At the r²SCAN+rVV10 level, RbScTe3Zn in Cmcm, #63 shows a G of 16 GPa and a Young's modulus of elasticity of 40 GPa. At the DFT (r2SCAN) level, strontium hydroxide in Pnma, #62 shows an average volume per atom of 11.6 Å³/atom. At the DFT (r2SCAN) level, a (010)-oriented InScTe3 surface in Cmc21, #36 shows an E_surf of 0.03 J m⁻². At the DFT (r2SCAN) level, Ba3MgSi2O8 in P-3m1 shows an average volume per atom of 14.2 Å³/atom.